Calculated properties

When gaseous CH2FCF2 (name: 1,1,2-trifluoroethyl radical) is calculated with ωB97M-V without VV10//ωB97X-D3(BJ), the total dipole moment is 2.10 D.
We ran ωB97X-D3(BJ) on gaseous Mo(OSi(OSiH3)3)(CH3)F4 and found that its permanent dipole moment is 1.69 D.